formula; theory; remark; ΔE_elec of reaction [eV]; ΔG_rxn (200 °C, each gas at 1 bar) [eV]; ΔG_rxn (300 °C, each gas at 1 bar) [eV]; ΔG_rxn (400 °C, each gas at 1 bar) [eV]
the reaction Mo((CH3)3CN)2(N(CH3)2)2(g) + 12 HCOOH(g) → Mo(s) + 24 CO(g) + 27 H2(g) + 2 N2(g); RPBE//rev-vdW-DF2; this method missed its lab check, putting depositions too far uphill; 29.84; -2.86; -8.27; -13.71